Calculated properties

Compound & Case & Theory & Result \\
\hline
disilicon dinitride oxide (Si₂N₂O) & PKA on the N sublattice, sinoite-type, a > b > c, coordinated by 3 Si, 200-atom cell, T = 0 K, initial velocity along [0.71 -0.33 1], 32° from a bond vector toward a neighbor, aimed to miss the Si atom 1.4 Å ahead by 0.9 Å & r²SCAN molecular dynamics & max. PKA displacement (E_PKA = 11.9 eV) 1.19 Å; max. PKA displacement (E_PKA = 14.3 eV) 1.45 Å; max. PKA displacement (E_PKA = 17.2 eV) 1.86 Å; max. PKA displacement (E_PKA = 20.6 eV) 3.16 Å; max. PKA displacement (E_PKA = 24.8 eV) 3.91 Å; max. PKA displacement (E_PKA = 27.1 eV) 4.72 Å \\
InGaAs₂ & PKA on the As sublattice, zinc blende with CuAu-type ordering, coordination 2 Ga + 2 In, 144-atom supercell, 0 K, kick ≈3° away from [1-11] and 5° from the closest bond, trajectory passing 0.2 Å from the Ga atom 2.5 Å in front & r²SCAN molecular dynamics & max. PKA displacement (E_PKA = 6.91 eV) 0.83 Å; max. PKA displacement (E_PKA = 8.29 eV) 0.88 Å; max. PKA displacement (E_PKA = 9.09 eV) 1.37 Å; max. PKA displacement (E_PKA = 9.95 eV) 0.93 Å \\
InGaZnO4 & recoiling O atom, layered, Ga/Zn-ordered structure, axes b < a < c, bonded to 1 Ga and 3 In, 182-atom cell at 0 K, kicked along [-0.93 1 -0.13], 51° from pointing at a bonded neighbour, on a line that passes 0.7 Å from the O atom 3.3 Å ahead & r²SCAN molecular dynamics & max. PKA displacement (E_PKA = 11.9 eV) 2.39 Å; max. PKA displacement (E_PKA = 14.3 eV) 2.62 Å; max. PKA displacement (E_PKA = 17.2 eV) 4.14 Å; max. PKA displacement (E_PKA = 18.8 eV) 4.26 Å \\
aluminium fluoride (AlF₃) & PKA on the F sublattice, α-AlF₃, 2-fold coordinated by Al, 176-atom supercell at 0 K, recoil along [-0.81 -0.19 1 0.1], 79° from the nearest bond direction, impact parameter 0.8 Å to the F atom 3.3 Å ahead & r²SCAN molecular dynamics & max. PKA displacement (E_PKA = 32.6 eV) 2.75 Å; max. PKA displacement (E_PKA = 35.7 eV) 3.55 Å \\